DFT results

SnGe (Imm2)
functional: r2SCAN meta-GGA
lowest optical phonon at the zone centre (negative if imaginary): 37.83 cm⁻¹

CdHg5S4Te2 (P3m1), uniaxial [11-20] strain of +3%, laterally clamped
functional: r2SCAN meta-GGA
lowest optical phonon at the zone centre (negative if imaginary): 15.21 cm⁻¹

HfPdCuGa2 (I-4m2)
functional: PET-OMat-S (machine-learned potential)
lowest optical phonon at the zone centre (negative if imaginary): 70.92 cm⁻¹

NaBiZr2O6 (R3)
functional: HSE03+SOC
lowest optical phonon at the zone centre (negative if imaginary): 92.25 cm⁻¹

BeSe (P4/nmm), uniaxial [100] strain of +1%, laterally clamped
functional: r²SCAN+D3(BJ)
lowest optical phonon at the zone centre (negative if imaginary): 137.0 cm⁻¹

Y2GaAlC (P4/mmm)
functional: PET-OMat-S (machine-learned potential)
lowest optical phonon at the zone centre (negative if imaginary): -29.79 cm⁻¹

Ti4Al3 (P6/mmm), [1-100]–[0001] shear strain: +4.5%
functional: HISS
lowest optical phonon at the zone centre (negative if imaginary): 150.2 cm⁻¹

MgScGe2 (P4/mmm)
functional: DFT (PBEsol)
lowest optical phonon at the zone centre (negative if imaginary): 117.2 cm⁻¹

MgCd4Se2Te3 (R3m)
functional: HSE06 hybrid DFT
lowest optical phonon at the zone centre (negative if imaginary): 23.15 cm⁻¹

Ga2Al2P3Sb (C2)
functional: DFT-LDA
lowest optical phonon at the zone centre (negative if imaginary): 91.70 cm⁻¹

Lu4PAsBiSb (P2/m)
functional: DFT (PBEsol)
lowest optical phonon at the zone centre (negative if imaginary): 58.55 cm⁻¹

V2S (P4/nmm)
functional: HSE06+D3(BJ)
lowest optical phonon at the zone centre (negative if imaginary): -124.5 cm⁻¹

β-MoGe2, uniaxial [100] strain of -1.2%
functional: HSE06 hybrid DFT
lowest optical phonon at the zone centre (negative if imaginary): 194.3 cm⁻¹

ZrMoSe3Te (P3m1), under an applied pressure of 4 GPa
functional: rVV10
lowest optical phonon at the zone centre (negative if imaginary): 27.33 cm⁻¹

In3Al2GaSb6 (P31m), (0001) in-plane biaxial strain of +1.5%
functional: SevenNet-0 (machine-learned potential)
lowest optical phonon at the zone centre (negative if imaginary): 44.69 cm⁻¹

B2CO (I-42d)
functional: r2SCAN meta-GGA
lowest optical phonon at the zone centre (negative if imaginary): 338.8 cm⁻¹
mean electronic relative permittivity: 4.836
long-wavelength refractive index (mean over directions): 2.199
birefringence (extraordinary less ordinary index): 0.009